Computed values

DD-RSH-CAM run on Cs2SeI6 (Fm-3m) finished: calculated bandgap energy = 2.0 eV